DFT results

Compound & Space group & System & Functional & Remark & Result \\
\hline
cubic Zn$_{4}$SeS$_{3}$ & P$\bar{4}$3m, No. 215 & boron atom occupying a sulfur lattice site (BS), chemically ordered alloy & r²SCAN & the spin is unsure & unpaired electrons (charge +5) 0.0; unpaired electrons (charge +3) 0.0; unpaired electrons (charge +1) 0.0; unpaired electrons (charge 0) 1; unpaired electrons (charge -2) 1 \\
YAG (Y$_{3}$Al$_{5}$O$_{12}$) & Ia$\bar{3}$d, No. 230 & silver atom occupying an aluminum lattice site (AgAl), at the 16a Wyckoff position with 6 O nearest neighbours, average distance 1.92 Å & r²SCAN & the spin is unsure & unpaired electrons (charge +2) 0.0; unpaired electrons (charge +1) 1; unpaired electrons (charge 0) 2; unpaired electrons (charge -1) 1; unpaired electrons (charge -2) 0.0; local moment on the Ag atom (charge +1, in its PAW sphere) 0.34 μB \\
MgZn3Se4 & P-43m & K on Mg's site, an ordered alloy & r²SCAN & - & unpaired electrons (charge +1) 0.0; unpaired electrons (charge 0) 1; unpaired electrons (charge -1) 0.0 \\
cubic Mg$_{3}$CdTe$_{4}$ & P$\bar{4}$3m, No. 215 & niobium atom occupying a magnesium lattice site (NbMg), chemically ordered alloy & r2SCAN+rVV10 & the spin is unsure & unpaired electrons (charge +3) 0.0; unpaired electrons (charge +2) 1; unpaired electrons (charge +1) 2; unpaired electrons (charge 0) 3; local moment on the Nb atom (charge +2, in its PAW sphere) 0.81 μB; local moment on the Nb atom (charge +1, in its PAW sphere) 1.48 μB \\
zinc-blende ZnS & - & rhodium atom occupying a zinc lattice site (RhZn) & r²SCAN & the spin is unsure & unpaired electrons (charge +2) 1; unpaired electrons (charge +1) 2; unpaired electrons (charge 0) 3; unpaired electrons (charge -1) 2; local moment on the Rh atom (charge +2, in its PAW sphere) 0.60 μB; local moment on the Rh atom (charge +1, in its PAW sphere) 1.26 μB \\
ferroelectric LiNbO$_{3}$ & R3c, No. 161 & rhenium atom occupying a niobium lattice site (ReNb) & r²SCAN & the spin is unsure & unpaired electrons (charge +2) 0.0; unpaired electrons (charge +1) 1; unpaired electrons (charge 0) 2; unpaired electrons (charge -1) 3; local moment on the Re atom (charge +1, in its PAW sphere) 0.71 μB; local moment on the Re atom (charge 0, in its PAW sphere) 1.47 μB \\
tetragonal GeSi$_{3}$ & P$\bar{4}$m2, No. 115 & magnesium atom occupying a silicon lattice site (MgSi), ordered alloy, 2g site coordinated by 2 Si and 2 Ge, mean distance 2.38 Å & r²SCAN & the spin is unsure & unpaired electrons (charge -1) 1; unpaired electrons (charge -2) 0.0; local moment on the Mg atom (charge -1, in its PAW sphere) 0.02 μB \\
cubic InAl$_{3}$As$_{4}$ & P$\bar{4}$3m, No. 215 & ruthenium interstitial defect ($\mathrm{Ru_{i}}$), chemically ordered alloy & r²SCAN & the spin is unsure; a lower state may be missing & unpaired electrons (charge +2) 0.0; unpaired electrons (charge +1) 1; unpaired electrons (charge 0) 2; unpaired electrons (charge -2) 0.0; local moment on the Ru atom (charge +1, in its PAW sphere) 0.78 μB; local moment on the Ru atom (charge 0, in its PAW sphere) 1.50 μB \\
cubic InAl$_{3}$P$_{4}$ & P$\bar{4}$3m, No. 215 & iridium atom occupying an aluminum lattice site (IrAl), chemically ordered alloy & r²SCAN & the spin is unsure & unpaired electrons (charge +2) 0.0; unpaired electrons (charge +1) 1; local moment on the Ir atom (charge +1, in its PAW sphere) 0.39 μB \\
tetragonal InAlP$_{2}$ & P$\bar{4}$m2, No. 115 & silicon interstitial defect ($\mathrm{Si_{i}}$) & r²SCAN & the spin is unsure; a lower state may be missing; the guest may have taken a host atom's site & unpaired electrons (charge +4) 0.0 \\
wurtzite CdSe & P6$_{3}$mc, No. 186 & lead atom occupying a cadmium lattice site (PbCd) & r2SCAN+rVV10 & - & unpaired electrons (charge +2) 0.0; unpaired electrons (charge +1) 1; unpaired electrons (charge 0) 0.0; local moment on the Pb atom (charge +1, in its PAW sphere) 0.10 μB \\
alpha-Ga$_{2}$O$_{3}$ & - & vanadium atom occupying a gallium lattice site & r²SCAN & - & unpaired electrons (charge +2) 0.0; unpaired electrons (charge +1) 1; unpaired electrons (charge 0) 2; local moment on the V atom (charge +1, in its PAW sphere) 0.98 μB; local moment on the V atom (charge 0, in its PAW sphere) 1.83 μB \\
cristobalite-like GeSe$_{2}$ & I$\bar{4}$2d, No. 122 & carbon atom occupying a selenium lattice site (CSe) & r2SCAN+rVV10 & - & unpaired electrons (charge +2) 0.0; unpaired electrons (charge +1) 1; local moment on the C atom (charge +1, in its PAW sphere) 0.33 μB \\
Al2SbAs & P-4m2 & Be on Al's site, an ordered alloy & r2SCAN+rVV10 & - & unpaired electrons (charge 0) 1; unpaired electrons (charge -1) 0.0; local moment on the Be atom (charge 0, in its PAW sphere) 0.03 μB \\
cubic Ga$_{3}$AlP$_{4}$ & P$\bar{4}$3m, No. 215 & titanium atom occupying an aluminum lattice site (TiAl), chemically ordered alloy & r²SCAN & the spin is unsure & unpaired electrons (charge +1) 0.0; unpaired electrons (charge 0) 1; unpaired electrons (charge -1) 2; local moment on the Ti atom (charge 0, in its PAW sphere) 0.81 μB; local moment on the Ti atom (charge -1, in its PAW sphere) 1.35 μB \\
triclinic Ge$_{4}$Se$_{3}$S & P$\bar{1}$, No. 2 & titanium interstitial defect ($\mathrm{Ti_{i}}$), chemically ordered alloy & r2SCAN+rVV10 & the spin is unsure; a lower state may be missing & unpaired electrons (charge +4) 0.0; unpaired electrons (charge +3) 1; unpaired electrons (charge +2) 2; unpaired electrons (charge 0) 2; unpaired electrons (charge -1) 1; unpaired electrons (charge -2) 2 \\
alpha-TeO$_{2}$ & P4$_{1}$2$_{1}$2, No. 92 & palladium atom occupying a tellurium lattice site (PdTe) & r²SCAN & the spin is unsure & unpaired electrons (charge +4) 0.0; unpaired electrons (charge +3) 1; unpaired electrons (charge +2) 0.0; unpaired electrons (charge +1) 1; unpaired electrons (charge -1) 1; unpaired electrons (charge -2) 0.0 \\
Al7BN8 & Cm & Nb on B's site, an ordered alloy & r²SCAN & the spin is unsure & unpaired electrons (charge +2) 0.0; unpaired electrons (charge +1) 1; unpaired electrons (charge 0) 2; unpaired electrons (charge -1) 3; local moment on the Nb atom (charge +1, in its PAW sphere) 0.71 μB; local moment on the Nb atom (charge 0, in its PAW sphere) 1.36 μB \\
tetragonal MgZnSe$_{2}$ & P$\bar{4}$m2, No. 115 & niobium atom occupying a magnesium lattice site (NbMg), chemically ordered alloy & r2SCAN+rVV10 & the spin is unsure & unpaired electrons (charge +3) 0.0; unpaired electrons (charge +2) 1; unpaired electrons (charge +1) 2; unpaired electrons (charge 0) 3; local moment on the Nb atom (charge +2, in its PAW sphere) 0.76 μB; local moment on the Nb atom (charge +1, in its PAW sphere) 1.43 μB \\
C-type Sc$_{2}$O$_{3}$ & - & argon interstitial defect ($\mathrm{Ar_{i}}$) & r²SCAN & the spin is unsure; a lower state may be missing; the guest may have taken a host atom's site & unpaired electrons (charge +2) 0.0 \\
AlSb & - & gold atom occupying an aluminum lattice site (AuAl) & r2SCAN+rVV10 & the spin is unsure & unpaired electrons (charge 0) 2; unpaired electrons (charge -1) 1; unpaired electrons (charge -2) 0.0; local moment on the Au atom (charge 0, in its PAW sphere) 0.22 μB; local moment on the Au atom (charge -1, in its PAW sphere) 0.12 μB \\
WO3 & P21/c & Cd on W's site & r²SCAN & - & unpaired electrons (charge +4) 2; unpaired electrons (charge +3) 1; unpaired electrons (charge +2) 0.0; unpaired electrons (charge +1) 1; unpaired electrons (charge 0) 0.0; unpaired electrons (charge -4) 0.0 \\
luzonite Ga$_{3}$AlAs$_{4}$ & - & carbon atom occupying an aluminum lattice site (CAl), chemically ordered alloy & r²SCAN & - & unpaired electrons (charge +1) 0.0; unpaired electrons (charge 0) 1; unpaired electrons (charge -1) 0.0; local moment on the C atom (charge 0, in its PAW sphere) 0.14 μB \\